Calculated properties

* Sn7PbO12 [P1]: HSE06 hybrid DFT calculated electronic band gap 1.13 eV